First-principles data

When ZrTi3Au4Al4 (C2/m) is calculated with DFT-PBEsol, the transverse elastic wave velocity in the polycrystal is 2.484 km/s and the elastic Debye temperature θ<sub>D</sub> is 325.5 K.
We ran MACE-MPA-0 (machine-learned potential) on yttrium indium oxide (R3c, No. 161) and found that its transverse elastic wave velocity in the polycrystal is 3.114 km/s and its elastic Debye temperature θ<sub>D</sub> is 429.9 K.
When Sr<sub>4</sub>AsP<sub>11</sub> (P1, No. 1) is calculated with DFT-PBEsol, the transverse elastic wave velocity in the polycrystal is 2.348 km/s and the elastic Debye temperature θ<sub>D</sub> is 275.6 K.
We ran PET-OMat-S (machine-learned potential) on Cu2Ge4SbAs5 (Cm) and found that its transverse elastic wave velocity in the polycrystal is 2.153 km/s and its elastic Debye temperature θ<sub>D</sub> is 249.0 K.